We ran r2SCAN+rVV10 on the etch step (*Ge)2(*GeI)GeI + Br(g) → (*Ge)2GeIBr + *GeI• (Br• breaking the Ge-Ge dimer bond) on (2×1)-reconstructed Ge(100) carrying one I on every dimer atom (cell area 1.28 nm²) (remark: the radical is already chemically bound; without the halogen atom's spin-orbit coupling) and found that its zero-point correction to the adsorption energy before reaction is 0.01 eV. When the reaction La-O-H* + Zr(NMe2)4 → La-O-Zr(NMe2)3* + HNMe2 (next cycle's ligand exchange; following O-H* + LaCp3 → O-La(C5H5)2* + CpH and then O-La(C5H5)2* + H2O → O-La(C5H5)(OH)* + CpH and then O-La(C5H5)(OH)* + H2O → O-La(OH)2* + CpH; the grafted La is bonded to two O and two OH of the surface) on α-cristobalite SiO₂(101) with a single-silanol density of 4.9 nm⁻² (simulation cell of area 1.63 nm²) is calculated with r2SCAN+rVV10 (remark: includes a rearrangement of the surface; other bonds change too; the starting surface has a lower form), the zero-point correction to the adsorption energy before reaction is 0.06 eV. We ran r2SCAN+rVV10 on the reaction SnH4(g) → SnH3* + H* (dissociative adsorption) at the two atoms of the upper terrace's last dimer (bare Si and bare Si) on otherwise hydrogen-terminated Si(001) 2x1 surface with rebonded SB-type steps (surface supercell of 4.73 nm²) and found that its zero-point correction to the adsorption energy before reaction is 0.03 eV and its zero-point correction to the reaction energy (from the separated reactants to the product) is 0.07 eV.